First-principles data

Q: What does LDA on r2SCAN+rVV10 geometries give for a free-standing Hf0.5Zr0.5O2 slab (parent phase: non-polar orthorhombic Pbcn, orientation: (101), cation layers: 8) (indexed on a 4.9 × 5.7 × 5.2 Å cell, Hf and Zr in alternate planes, with 2 H2O taken up on each face per 41 Å² cell) (remark: the same calculation in r2SCAN+rVV10 missed its lab check; it may have no barrier to the lower form; only metastable)?
A: The surface energy (mean of both faces, relative to the crystal and free H2O at 0 K) is 0.17 J/m2.